Simulation summary

Formula; System; Method; Remark; Rh 3d5/2 BE (vs. EF, one-point calibration to experiment) [eV]; Rh 3d5/2 core-level shift with respect to the substrate line [eV]
bare Rh(111); "surface Rh atom (bonded to 9 Rh, and to Co of the adsorbate; level with the adsorbate-free surface's top heavy atom) beside intact adsorbed CoCp2, coverage 1.01 per nm²"; PBEsol ΔSCF on r2SCAN+rVV10 geometries; "its lab check passed, but had no case like this; partly dissociated, with a bond stretched by over 18%; includes a rearrangement of the slab"; 306.97; -0.25